Simulation summary

Within DFT (PBE), tetragonal WReO6 in P4/mmm is found to have a DOS near EF (about ±0.4 eV) of 0.164 states/eV per atom. Within DFT (PBEsol), Ge_Al (next to 8 Al, 1 Nb and 3 Ti) in monoclinic TiNbAl6 in C2/m (sublattice concentration 1/18) is found to have a DOS near EF (about ±0.4 eV) of 0.276 states/eV per atom. Within DFT (PBEsol), a neutral V vacancy in VZn3 in Pm-3m (32-atom cell) is found to have a DOS near EF (about ±0.4 eV) of 0.591 states/eV per atom. Within DFT-LDA, Mo_Zr⁰ (site 2 of 2) in trigonal ZrMoS3Te in P3m1 (36-site supercell) is found to have a DOS near EF (about ±0.4 eV) of 0.297 states/eV per atom. Within rSCAN, a neutral V-on-Zr antisite in C15 ZrV2 in Fd-3m (24-atom cell) (remark: doubtful) is found to have a DOS near EF (about ±0.4 eV) of 1.697 states/eV per atom. Within WC, CsK in Pm-3m (remark: doubtful: the pseudopotential, basis or grid may have caused an error) is found to have a DOS near EF (about ±0.4 eV) of 0.714 states/eV per atom and an alloy formation energy referenced to the Im-3m phases of cesium and potassium of -20.28 meV per atom. rhombohedral CuPd in R-3m was studied in DFT (PBE) (remark: doubtful), where its DOS near EF (about ±0.4 eV) equals 0.627 states/eV per atom. Within DFT (PBEsol), O_i⁰ in trigonal TaNbCN in P3m1 (36-site supercell) is found to have a DOS near EF (about ±0.4 eV) of 0.452 states/eV per atom.